Simulation summary

compound	system	functional	remark	shortest Zr–O bond length [Å]	d_max(Zr–O) [Å]	surface–adsorbate Zr–O bond length [Å]
hydroxylated monoclinic ZrO2(-111), with 4.5 bridging OH per nm²	surface Zr atom (bonded to 6 O, and to O of the adsorbate; 1.5 Å below the adsorbate-free surface's top heavy atom) beside intact adsorbed tBuCOOH, coverage 0.75 per nm²	r2SCAN+rVV10	at best metastable, as a reacted form is lower	2.06	2.33	2.27